Q: What does PET-OMAD-S (machine-learned potential) give for Mg4Hg3O7 (space group I4/mmm)?
A: The K0 is 113 GPa.

Q: What does PBEsol give for Hf5Ag (space group P4/mmm)?
A: The K0 is 114 GPa.